First-principles data

crystal	case	theory	remark	result
Si(100)-(2×1), with one H on each dimer atom	band of the umbrella of CH3 bonded to C (one mode per cell) at the reacting site after the step Si-H* + Si(nPr)(OMe)3 → Si-Si(nPr)(OMe)2* + MeOH, 1.2 nm² cell	DFT-PBEsol	the product may have lower forms	band position (harmonic approximation) 1333 cm^-1
monoclinic hafnia	carbon in an interstitial position (C_i), charge +1, C1 symmetry, local vibrational mode: the 2nd highest of 2, an asymmetric O-C-O stretch	DFT (r2SCAN)	its lab check passed, but had no case like this	harmonic wavenumber ν̃ 876 cm^-1; harmonic wavenumber ν̃ with the defect's carbon-12 atom replaced by carbon-13 857 cm^-1